monoclinic C2N2NiS2 (No. 12) was studied in spin-polarised G0W0@HSE06 (with r2SCAN+U's spin-orbit coupling added), where its splitting of the conduction edge between the spins by G0W0 from HSE06 with spin-orbit coupling equals 0.00 eV, its band gap by G0W0 from HSE06 with spin-orbit coupling equals 3.98 eV and its margin from the conduction edge up to the lowest empty d level by G0W0 from HSE06 with spin-orbit coupling equals 0.00 eV.